## Ti2TeS6 (C2/m)
r2SCAN+rVV10 results
shear modulus G: 21.3 GPa
tensile modulus: 53.6 GPa
Poisson coefficient: 0.26
density ρ: 3.55 g/cm3
bulk modulus: 28.0 GPa
universal anisotropic index: 9.3

## Nb2S2ICl (Imm2)
r²SCAN results
electron effective mass m*: 1.60 m_e

## SrAu9Sn2 (R-3m)
r²SCAN results
avg. Bader charge (Sr): 1.53 e
avg. Bader charge (Au): -0.28 e
avg. Bader charge (Sn): 0.49 e

## TaNbSe (P4/nmm)
r2SCAN+rVV10 results
compression modulus: 85 GPa